{"compound": "VSe2 (vanadium diselenide)", "space_group": "P-6m2, hexagonal", "system": "gap: own, wavelength: 365, period: 100, width: 30, height: 150", "method": "r²SCAN+rVV10, with independent particles", "film n at 365 nm": 3.77, "extinction coefficient κ of the film at a wavelength of 365 nm": 2.06}
{"compound": "HfGeVO6", "space_group": "P2/c", "system": "gap: HSE06, wavelength: 365, period: 100, width: 30, height: 150", "method": "r²SCAN+U with the gap of HSE06, with independent particles", "film n at 365 nm": 2.34, "extinction coefficient κ of the film at a wavelength of 365 nm": 0.10}